Computed values

α-quartz SiO2(0001) with a geminal silanol density of 9.7 nm⁻², In atom (bonded to 3 C, and to O of the surface) of intact adsorbed InMe3, at a coverage of 0.70/nm² by r2SCAN+rVV10 -> minimum In–C bond length 2.16 Å, largest bonded In–C distance 2.21 Å, In–O(surf) bond length 2.42 Å, height above the topmost non-hydrogen atom of the adsorbate-free surface 2.1 Å